Computed values

- orthorhombic Ca<sub>4</sub>Mn<sub>8</sub>Na<sub>4</sub>Sb<sub>5</sub>Sn<sub>3</sub> (Pmm2, orthorhombic): r2SCAN+DMFT at 600 K with a fixed double counting, paramagnetic, with an assumed rate for phonons paramagnetic DMFT Seebeck coefficient at 600 K -33 μV/K
- cubic Co<sub>12</sub>InMnSn<sub>6</sub>ZnZr<sub>7</sub> (F-43m, cubic), double counting: fixed, bands: r2scan, kelvin: 600: r2SCAN+DMFT at 600 K with a fixed double counting, paramagnetic, with an assumed rate for phonons paramagnetic DMFT Seebeck coefficient at 600 K -70 μV/K